transition-state theory with Eckart tunneling on PBE0-D3(BJ)//ωB97X-D3(BJ) predicts that the homogeneous gas reaction SiH(CH₃)₃ + SiCl₂ → CH₃SiH(CH₃)SiCl₂CH₃ (bond insertion) (remark: the same calculation in ωB97M-V missed its lab check on rates; may be far slower at low pressure) has a log10(k_∞/cm³ molecule⁻¹ s⁻¹) at 100 °C of -26.7, a log10(k_∞/cm³ molecule⁻¹ s⁻¹) at 200 °C of -24.3, a log10(k_∞/cm³ molecule⁻¹ s⁻¹) at 300 °C of -22.6 and a log10(k_∞/cm³ molecule⁻¹ s⁻¹) at 400 °C of -21.5.
transition-state theory with Eckart tunneling on ωB97M-V//ωB97X-D3(BJ) gives HfH(CH₃O)₃ + AlH₃ → HfH₂(CH₃O)₂ + AlH₂(CH₃O) (gas-phase ligand exchange) (remark: not checked against measurements; in ωB97M-V at 300 °C it's limited by the products' separation, so only an upper bound; overstated, as the saddle lies below the reactants; the pair may be trapped as a complex) a log10(k_∞/cm³ molecule⁻¹ s⁻¹) at 100 °C of -13.9, a log10(k_∞/cm³ molecule⁻¹ s⁻¹) at 200 °C of -12.4, a log10(k_∞/cm³ molecule⁻¹ s⁻¹) at 300 °C of -11.4 and a log10(k_∞/cm³ molecule⁻¹ s⁻¹) at 400 °C of -10.9.
transition-state theory with Eckart tunneling on ωB97M-V//ωB97X-D3(BJ) predicts that the gas-phase silylation NbBr5 + SiHCl3 → Nb(SiCl3)Br4 + HBr (remark: not checked against measurements) has a log10(k_∞/cm³ molecule⁻¹ s⁻¹) at 100 °C of -33.1, a log10(k_∞/cm³ molecule⁻¹ s⁻¹) at 200 °C of -29.5, a log10(k_∞/cm³ molecule⁻¹ s⁻¹) at 300 °C of -27.0 and a log10(k_∞/cm³ molecule⁻¹ s⁻¹) at 400 °C of -25.3.
transition-state theory with Eckart tunneling on PW6B95-D3(BJ)//ωB97X-D3(BJ) predicts that the gas-phase ligand exchange TiH3Cl + SiH4 → TiH4 + SiH3Cl (remark: not checked against measurements) has a log10(k_∞/cm³ molecule⁻¹ s⁻¹) at 100 °C of -27.7, a log10(k_∞/cm³ molecule⁻¹ s⁻¹) at 200 °C of -23.8, a log10(k_∞/cm³ molecule⁻¹ s⁻¹) at 300 °C of -21.3 and a log10(k_∞/cm³ molecule⁻¹ s⁻¹) at 400 °C of -19.8.